First-principles data

We ran r²SCAN+rVV10 on Gd-Ta co-doped m-HfO₂ (P21/c), 3.12 cat% Gd and 3.12 cat% Ta (no applied stress, one SQS realization with cell contents Hf₃₀GdTaO₆₄) and found that its ECN of O is 3.4 and its mean bond length around O is 2.127 Å.

When charge-compensated Y-doped tetragonal Hf₀.₅Zr₀.₅O₂ (P42/nmc) with Y on 6.25% of cation sites and vacancies on 1.56% of O sites (epitaxially strained to the (111) plane of the polar phase at -1% biaxial strain, in its own lowest-energy orientation, single Hf₁₅Zr₁₅Y₂O₆₃ SQS) is calculated with r²SCAN+rVV10, the ECN of O is 3.4 and the mean bond length around O is 2.151 Å.